Formula, Space group, Theory, Net magnetic moment [μB/atom]
Na3POS3, Cmc21, r²SCAN, 0.00
MnMoBr4, P-42c, r2SCAN+U+rVV10, 0.00